DFT results

With DFT-PBEsol, we obtain for ordered LaP0.25As0.25Sb0.5 (P2/m, #10) (-0.5% [001] uniaxial strain) (remark: without LO-TO splitting) a maximum zone-center phonon frequency (no LO-TO splitting) of 208 cm^-1.